Calculated properties

orthorhombic PdMg2Sr [Cmcm] | r²SCAN | magnetic moment per atom 0.00 μB/atom